{"compound": "rutile O2Ti", "space_group": "P42/mnm", "system": "(110) slab, 6.5 Å slab", "method": "DFT-LDA", "remark": "doubtful: it includes the strain energy of another functional's geometry", "E_surf [J m⁻²]": 0.66, "measured": "O2Ti (rutile, P42/mnm): mean surface energy = 2.2 J/m² (anhydrous surface)"}
{"compound": "zinc-blende AlP", "space_group": "F-43m", "system": "(110) surface, 5.8 Å film", "method": "SevenNet-l3i5+D3(BJ) (machine-learned potential)", "E_surf [J m⁻²]": 1.22}
{"compound": "MnP-type PtSi", "system": "(010) slab, 9.0 Å slab", "method": "DFT (PBEsol)", "E_surf [J m⁻²]": 1.71}
{"compound": "FeNiB2", "space_group": "Pmn21", "system": "(010) surface, 10.4 Å film", "method": "DFT-LDA", "remark": "doubtful: it includes the strain energy of another functional's geometry", "E_surf [J m⁻²]": 3.03}
{"compound": "C4Ti3W", "space_group": "R-3m", "system": "(11-20) slab, 6.1 Å slab", "method": "PET-MAD-S 1.6 (machine-learned potential)", "E_surf [J m⁻²]": 3.46}
{"compound": "Sc3In2N5", "space_group": "C2/m", "system": "(100) surface, 9.2 Å film", "method": "DFT (r2SCAN)", "E_surf [J m⁻²]": 2.61}
{"compound": "pyrite-type PtSb2", "system": "(001) slab, 9.7 Å slab", "method": "DFT (PBEsol)", "E_surf [J m⁻²]": 0.91}
{"compound": "Ca2ClF3", "space_group": "R3m", "system": "(11-20) slab, 5.9 Å slab", "method": "PET-MAD-S 1.6 (machine-learned potential)", "E_surf [J m⁻²]": 0.65}